| Crystal | Functional | Remark | Result |
|---|---|---|---|
| AlF$_3$(01-12)/α-W(100) interface | r2SCAN+rVV10 | this method missed its lab check | out-of-plane electronic dielectric constant of the film 1.98 |
| HfTa gate electrode on amorphous HfSiO$_4$ | r2SCAN meta-GGA | a learned potential made the glass | work function Φ of the detached electrode 3.499 eV; unrelaxed work of separation 2.390 J/m^2 |